Computed values

compound & system & theory & remark & result \\
\hline
H-terminated Ge(100)-(2×1), one H per surface dimer atom & reaction Mo(CO)6 → Mo(CO)5* + CO, 1.28 nm² supercell, gas pressure 10 Pa & transition-state theory on rev-vdW-DF2//r²SCAN+rVV10 & this method missed its lab check on sticking probabilities & log10 of the net rate per site in s⁻¹ at 150 °C, ignoring competing reactions -11.6; log10 of the net rate per site in s⁻¹ at 250 °C, ignoring competing reactions -9.2; log10 of the net rate per site in s⁻¹ at 350 °C, ignoring competing reactions -7.6; log10 of the net rate per site in s⁻¹ at 450 °C, ignoring competing reactions -6.4 \\
a-InGaZnO$_{4}$ (6.9 OH/nm²) & reaction O-H* + RuO4 → O-RuO3(OH)*, 1.16 nm² supercell, gas pressure 10 Pa & transition-state theory on rev-vdW-DF2//r²SCAN+rVV10 & this method missed its lab check on sticking probabilities; one patch of a glass that a learned potential made; the product can fall back, so it assumes a further step that takes 1 s; the slab has a lower form; with estimated vibrations & log10 of the net rate per site in s⁻¹ at 150 °C, ignoring competing reactions -15.4; log10 of the net rate per site in s⁻¹ at 250 °C, ignoring competing reactions -14.9; log10 of the net rate per site in s⁻¹ at 350 °C, ignoring competing reactions -14.5; log10 of the net rate per site in s⁻¹ at 450 °C, ignoring competing reactions -14.3 \\
clean Cu(111) & reaction Ru(chd)(CO)3 → Ru(chd)(CO)2* + CO* (Ru(chd)(CO)3 = tricarbonyl(1,3-cyclohexadiene)ruthenium) at a full inhibitor layer of acetylacetone (enol) (bound by Hacac → C5H7O2* + ½ H2; 2.7 per nm²), less one molecule per cell,, 1.48 nm² supercell, gas pressure 10 Pa & transition-state theory on optB88-vdW//r²SCAN+rVV10 & not checked against measurements; the inhibitors move aside, over an unknown barrier; the product can fall back, so it assumes a further step that takes 1 s; with estimated vibrations & log10 of the net rate per site in s⁻¹ at 150 °C, ignoring competing reactions -0.3; log10 of the net rate per site in s⁻¹ at 250 °C, ignoring competing reactions -2.8; log10 of the net rate per site in s⁻¹ at 350 °C, ignoring competing reactions -4.7 \\
disordered RuO2 layer on Ru(0001), with 3.8 OH per nm² (a model of ruthenium's native oxide) & reaction O-H* + Ti(NMe2)4 → O-Ti(NMe2)3* + HNMe2 (Ti(NMe2)4 = tetrakis(dimethylamido)titanium), 1.57 nm² cell, gas at 10 Pa & transition-state theory on optB88-vdW//r²SCAN+rVV10 & r2SCAN+rVV10 missed its lab check on sticking probabilities; a structure isn't fully relaxed; includes a change of the surface's moments; includes a rearrangement of the surface; its electronic state is in doubt; one patch of a glass that a learned potential made & log10 of the net rate per site in s⁻¹ at 150 °C, ignoring competing reactions 4.2; log10 of the net rate per site in s⁻¹ at 250 °C, ignoring competing reactions 4.2; log10 of the net rate per site in s⁻¹ at 350 °C, ignoring competing reactions 4.1; log10 of the net rate per site in s⁻¹ at 450 °C, ignoring competing reactions 4.1 \\
amorphous Si3N4 with 4.3 NH2 and 4.3 NH per nm² & reaction N-H* + Ru(tmm)(CO)3 → N-Ru(CO)3(tmm·H)* (Ru(tmm)(CO)3 = tricarbonyl(trimethylenemethane)ruthenium) at a full inhibitor layer of octylphosphonic acid (bound by OctPO3H2 + NH2* → PC8H18O3* + NH3; 4.3 per nm²), less one molecule per cell,, 1.16 nm² cell, gas at 10 Pa & transition-state theory on optB88-vdW//r²SCAN+rVV10 & not checked against measurements; a lower path may exist; energies may be too low, as the slab itself rearranged; from a constrained structure, not a true saddle; its edge-sharing tetrahedra may be unusually reactive; one patch of a glass that a learned potential made; the final products' energy is unknown; the reference layer relaxed to a lower form; the slab has a lower form; with estimated vibrations & log10 of the net rate per site in s⁻¹ at 150 °C, ignoring competing reactions -61.6; log10 of the net rate per site in s⁻¹ at 250 °C, ignoring competing reactions -49.9; log10 of the net rate per site in s⁻¹ at 350 °C, ignoring competing reactions -42.0 \\
Si$_{0.5}$Ge$_{0.5}$(100)(2×1) at 1 ML H coverage (one H on each dimer atom) & reaction Ge-H* + SiCl4 → Ge-SiCl3* + HCl, 1.22 nm² supercell, gas pressure 10 Pa & transition-state theory on rev-vdW-DF2//r²SCAN+rVV10 & this method missed its lab check on sticking probabilities; one random arrangement of the alloy; other bonds change too; with estimated vibrations & log10 of the net rate per site in s⁻¹ at 150 °C, ignoring competing reactions -16.2; log10 of the net rate per site in s⁻¹ at 250 °C, ignoring competing reactions -13.0; log10 of the net rate per site in s⁻¹ at 350 °C, ignoring competing reactions -10.8; log10 of the net rate per site in s⁻¹ at 450 °C, ignoring competing reactions -9.2 \\
clean Mo(110) & reaction MoCl5 → MoCl4* + Cl* at a full inhibitor layer of octylphosphonic acid (bound by OctPO3H2 → PC8H18O3* + ½ H2; 5.9 per nm²), less one molecule per cell,, 1.54 nm² supercell, gas pressure 10 Pa & transition-state theory on optB88-vdW//r²SCAN+rVV10 & not checked against measurements; a product has no bond to the surface, and might desorb; each molecule is taken to wait as the bound ion; from a constrained structure, not a true saddle; the adsorbed precursor is ionized, so this holds only at about one per cell; the reference layer relaxed to a lower form; the top may be a constrained point on the way into the layer; with estimated vibrations & log10 of the net rate per site in s⁻¹ at 250 °C, ignoring competing reactions -12.2; log10 of the net rate per site in s⁻¹ at 400 °C, ignoring competing reactions -8.2; log10 of the net rate per site in s⁻¹ at 550 °C, ignoring competing reactions -6.8 \\
clean Ru(0001) & reaction Ru(tmm)(CO)3 → Ru(tmm)(CO)2* + CO* (Ru(tmm)(CO)3 = tricarbonyl(trimethylenemethane)ruthenium) at a full inhibitor layer of FC6H4NH2 (bound by FC6H4NH2 → C6H5NF* + ½ H2; 2.5 per nm²), less one molecule per cell,, 1.57 nm² supercell, gas pressure 10 Pa & transition-state theory on rev-vdW-DF2//r²SCAN+rVV10 & not checked against measurements; from a constrained structure, not a true saddle; the top may be a constrained point on the way into the layer; with estimated vibrations & log10 of the net rate per site in s⁻¹ at 150 °C, ignoring competing reactions -1.4; log10 of the net rate per site in s⁻¹ at 250 °C, ignoring competing reactions -1.3; log10 of the net rate per site in s⁻¹ at 350 °C, ignoring competing reactions -1.2 \\
a-HfO$_{2}$ (6.7 OH/nm²) & reaction O-H* + HfCpCl3 → O-Hf(C5H5)Cl2* + HCl (HfCpCl3 = trichloro(cyclopentadienyl)hafnium) at a full inhibitor layer of aniline (bound by aniline + OH* → C6H6N* + H2O; 4.2 per nm²), less one molecule per cell,, 1.19 nm² supercell, gas pressure 10 Pa & transition-state theory on rev-vdW-DF2//r²SCAN+rVV10 & not checked against measurements; from a constrained structure, not a true saddle; one patch of a glass that a learned potential made; other bonds change too; the true top may be higher; with estimated vibrations & log10 of the net rate per site in s⁻¹ at 150 °C, ignoring competing reactions -8.8; log10 of the net rate per site in s⁻¹ at 250 °C, ignoring competing reactions -7.7; log10 of the net rate per site in s⁻¹ at 350 °C, ignoring competing reactions -6.9 \\
bare TiN(100) surface & reaction MoO2Cl2 → MoO2Cl* + Cl* at a full inhibitor layer of methanesulfonic acid (bound by MeSO3H → CH3SO3* + ½ H2; 5.6 per nm²), 1.78 nm² supercell, gas pressure 10 Pa & transition-state theory on optB88-vdW//r²SCAN+rVV10 & not checked against measurements; from a constrained structure, not a true saddle; its electronic state is in doubt; the final products' energy is unknown; with estimated vibrations & log10 of the net rate per site in s⁻¹ at 250 °C, ignoring competing reactions -46.1; log10 of the net rate per site in s⁻¹ at 400 °C, ignoring competing reactions -36.3; log10 of the net rate per site in s⁻¹ at 550 °C, ignoring competing reactions -30.0 \\
a-SiO$_{2}$ (4.1 OH/nm²) & reaction O-[C6H15Si]* + Ru(EtCp)2 → O-Ru(EtCp)* + [C6H15Si]EtCp (Ru(EtCp)2 = bis(ethylcyclopentadienyl)ruthenium) at a full inhibitor layer of (tert-butyl)(dimethylamino)dimethylsilane (bound by SiMe2(tBu)(NMe2) + H* → SiC6H15* + C2H7N; 2.1 per nm²), 1.45 nm² supercell, gas pressure 10 Pa & transition-state theory on HSE06-D3(BJ)//r²SCAN+rVV10 & not checked against measurements; from a constrained structure, not a true saddle; one patch of a glass that a learned potential made; the final products' energy is unknown; the slab has a lower form; with estimated vibrations & log10 of the net rate per site in s⁻¹ at 150 °C, ignoring competing reactions -71.0; log10 of the net rate per site in s⁻¹ at 250 °C, ignoring competing reactions -58.1; log10 of the net rate per site in s⁻¹ at 350 °C, ignoring competing reactions -49.2 \\
silicon (100)-(2×1) surface in which every dimer carries one NH$_{2}$ group and one hydrogen atom (NH$_{2}$ always on the same side of the row) & reaction Ru(dmbd)(CO)3 → Ru(dmbd)(CO)2* + CO (Ru(dmbd)(CO)3 = tricarbonyl(2,3-dimethylbutadiene)ruthenium), 1.18 nm² supercell, gas pressure 10 Pa & transition-state theory on optB88-vdW//r²SCAN+rVV10 & r2SCAN+rVV10 missed its lab check on sticking probabilities & log10 of the net rate per site in s⁻¹ at 150 °C, ignoring competing reactions -10.8; log10 of the net rate per site in s⁻¹ at 250 °C, ignoring competing reactions -8.9; log10 of the net rate per site in s⁻¹ at 350 °C, ignoring competing reactions -7.6; log10 of the net rate per site in s⁻¹ at 450 °C, ignoring competing reactions -6.6 \\
clean W(110) & reaction [C2H3O2]* + MoO2(acac)2 → acac* + [C2H3O2]MoO2(acac)* (MoO2(acac)2 = bis(acetylacetonato)dioxomolybdenum) at a full inhibitor layer of acetic acid (bound by AcOH → C2H3O2* + ½ H2; 7.4 per nm²), less one molecule per cell,, 1.48 nm² supercell, gas pressure 10 Pa & transition-state theory on rev-vdW-DF2//r²SCAN+rVV10 & not checked against measurements; from a constrained structure, not a true saddle; its electronic state is in doubt; the final products' energy is unknown; with estimated vibrations & log10 of the net rate per site in s⁻¹ at 150 °C, ignoring competing reactions -77.6; log10 of the net rate per site in s⁻¹ at 250 °C, ignoring competing reactions -63.9; log10 of the net rate per site in s⁻¹ at 350 °C, ignoring competing reactions -54.6 \\
a-Al$_{2}$O$_{3}$ (7.2 OH/nm²) & reaction O-[C10H23Si]* + MoO2Cl2 → O-MoOCl2(O[C10H23Si])* at a full inhibitor layer of (dimethylamino)dimethyl(octyl)silane (bound by SiMe2(nOct)(NMe2) + H* → SiC10H23* + C2H7N; 2.7 per nm²), less one molecule per cell,, 1.11 nm² supercell, gas pressure 10 Pa & transition-state theory on r²SCAN+rVV10 & not checked against measurements; one patch of a glass that a learned potential made; the product can fall back, so it assumes a further step that takes 1 s; the slab has a lower form; with estimated vibrations & log10 of the net rate per site in s⁻¹ at 250 °C, ignoring competing reactions -6.8; log10 of the net rate per site in s⁻¹ at 400 °C, ignoring competing reactions -8.6; log10 of the net rate per site in s⁻¹ at 550 °C, ignoring competing reactions -9.8 \\
rutile SnO$_{2}$(110) with 4.7 nm⁻² terminal OH and 4.7 nm⁻² bridging OH & reaction O-H* + MoO2Cl2 → O-MoOCl2(OH)*, 1.29 nm² supercell, gas pressure 10 Pa & transition-state theory on rev-vdW-DF2//r²SCAN+rVV10 & this method missed its lab check on sticking probabilities; a lower path may exist; other bonds change too; sensitive to the slab's thickness; the product can fall back, so it assumes a further step that takes 1 s; the product is barely a minimum; with estimated vibrations & log10 of the net rate per site in s⁻¹ at 150 °C, ignoring competing reactions -6.5; log10 of the net rate per site in s⁻¹ at 250 °C, ignoring competing reactions -7.9; log10 of the net rate per site in s⁻¹ at 350 °C, ignoring competing reactions -8.8; log10 of the net rate per site in s⁻¹ at 450 °C, ignoring competing reactions -9.4 \\
wz-CoO(0001) with 5.7 bridging OH nm⁻², as a model of the native oxide on cobalt & reaction O-H* + Ru(cymene)(chd) → O-Ru(cymene)(chd·H)* (Ru(cymene)(chd) = (1,3-cyclohexadiene)(p-cymene)ruthenium), 1.40 nm² supercell, gas pressure 10 Pa & transition-state theory on rev-vdW-DF2//r²SCAN+rVV10 & this method missed its lab check on sticking probabilities; a lower path may exist; the product can fall back, so it assumes a further step that takes 1 s; this method nearly closes the oxide's gap & log10 of the net rate per site in s⁻¹ at 150 °C, ignoring competing reactions -9.5; log10 of the net rate per site in s⁻¹ at 250 °C, ignoring competing reactions -10.8; log10 of the net rate per site in s⁻¹ at 350 °C, ignoring competing reactions -11.6; log10 of the net rate per site in s⁻¹ at 450 °C, ignoring competing reactions -12.2 \\
bare TaN(100) (cubic, distorted) & reaction HfCl4 → HfCl3* + Cl* at a full inhibitor layer of acetic acid (bound by AcOH → C2H3O2* + ½ H2; 5.2 per nm²), 1.54 nm² supercell, gas pressure 10 Pa & transition-state theory on optB88-vdW//r²SCAN+rVV10 & not checked against measurements; its electronic state is in doubt; the ideal slab's distortion is peculiar to this cell; the product can fall back, so it assumes a further step that takes 1 s; with estimated vibrations & log10 of the net rate per site in s⁻¹ at 150 °C, ignoring competing reactions -29.7; log10 of the net rate per site in s⁻¹ at 250 °C, ignoring competing reactions -26.8; log10 of the net rate per site in s⁻¹ at 350 °C, ignoring competing reactions -24.7 \\
clean C54-TiSi$_{2}$(001) & reaction C5H13O2Si* + H2O → C5H14O2Si + OH* at a full inhibitor layer of trimethoxy(propyl)silane (bound by Si(nPr)(OMe)3 → SiC5H13O2* + CH3O*; 1.3 per nm²), 1.57 nm² supercell, gas pressure 10 Pa & transition-state theory on r²SCAN+rVV10 & this method missed its lab check on layers' densities and losses; the slab has a lower form & log10 of the net rate per site in s⁻¹ at 150 °C, ignoring competing reactions 3.3; log10 of the net rate per site in s⁻¹ at 250 °C, ignoring competing reactions 3.2; log10 of the net rate per site in s⁻¹ at 350 °C, ignoring competing reactions 2.9; log10 of the net rate per site in s⁻¹ at 450 °C, ignoring competing reactions 2.7 \\
amorphous MoO$_{3}$ slab with a surface OH density of 4.1 per nm², modeling the native oxide on molybdenum & reaction O-H* + MoO2Cl2 → O-MoO2Cl* + HCl at a full inhibitor layer of bis(dimethylamino)dimethylsilane (bound by SiMe2(NMe2)2 + H* → SiC4H12N* + C2H7N; 2.0 per nm²), 1.46 nm² supercell, gas pressure 10 Pa & transition-state theory on HSE06-D3(BJ)//r²SCAN+rVV10 & not checked against measurements; from a constrained structure, not a true saddle; one patch of a glass that a learned potential made; with estimated vibrations & log10 of the net rate per site in s⁻¹ at 250 °C, ignoring competing reactions -3.6; log10 of the net rate per site in s⁻¹ at 400 °C, ignoring competing reactions -3.0; log10 of the net rate per site in s⁻¹ at 550 °C, ignoring competing reactions -2.6 \\
hydroxylated m-ZrO$_{2}$($\bar{1}$11), bridging OH coverage 4.5 nm⁻² & reaction C2H5O* + H2O → EtOH + OH* at a full inhibitor layer of ethanol (bound by EtOH + OH* → C2H5O* + H2O; 4.5 per nm²), 1.33 nm² supercell, gas pressure 10 Pa & transition-state theory on r²SCAN+rVV10 & this method missed its lab check on layers' densities and losses; a lower path may exist; other bonds change too & log10 of the net rate per site in s⁻¹ at 150 °C, ignoring competing reactions 0.2; log10 of the net rate per site in s⁻¹ at 250 °C, ignoring competing reactions 2.9; log10 of the net rate per site in s⁻¹ at 350 °C, ignoring competing reactions 3.2; log10 of the net rate per site in s⁻¹ at 450 °C, ignoring competing reactions 3.1 \\
clean WC(0001) (W-terminated) & reaction HfCl4 → HfCl3* + Cl* at a full inhibitor layer of aniline (bound by aniline → C6H6N* + ½ H2; 3.4 per nm²), 0.88 nm² supercell, gas pressure 10 Pa & transition-state theory on rev-vdW-DF2//r²SCAN+rVV10 & not checked against measurements; the inhibitors move aside, over an unknown barrier; the layer has a lower form; with estimated vibrations & log10 of the net rate per site in s⁻¹ at 150 °C, ignoring competing reactions -6.0; log10 of the net rate per site in s⁻¹ at 250 °C, ignoring competing reactions -5.0; log10 of the net rate per site in s⁻¹ at 350 °C, ignoring competing reactions -4.3 \\
hydrogen-terminated 4H-SiC(0001) surface with one H bonded to each topmost Si & reaction Si-H* + Hf(OtBu)4 → Si-OtBu* + HfH(OtBu)3 (Hf(OtBu)4 = tetrakis(tert-butoxo)hafnium), 1.56 nm² supercell, gas pressure 10 Pa & transition-state theory on ωB97M-V//r²SCAN+rVV10 & r2SCAN+rVV10 missed its lab check on sticking probabilities; a lower path may exist; on the hexagonally stacked one of this polytype's two terraces; with estimated vibrations & log10 of the net rate per site in s⁻¹ at 150 °C, ignoring competing reactions -30.7; log10 of the net rate per site in s⁻¹ at 250 °C, ignoring competing reactions -26.0; log10 of the net rate per site in s⁻¹ at 350 °C, ignoring competing reactions -22.9; log10 of the net rate per site in s⁻¹ at 450 °C, ignoring competing reactions -20.5 \\
clean Co(0001) & reaction CCTBA → C12H9Co2O6* + H* (by C-H scission; CCTBA = dicobalt hexacarbonyl tert-butylacetylene), 1.47 nm² supercell, gas pressure 10 Pa & transition-state theory on rev-vdW-DF2//r²SCAN+rVV10 & this method missed its lab check on sticking probabilities; with estimated vibrations & log10 of the net rate per site in s⁻¹ at 150 °C, ignoring competing reactions 4.1; log10 of the net rate per site in s⁻¹ at 250 °C, ignoring competing reactions 4.1; log10 of the net rate per site in s⁻¹ at 350 °C, ignoring competing reactions 4.0; log10 of the net rate per site in s⁻¹ at 450 °C, ignoring competing reactions 4.0 \\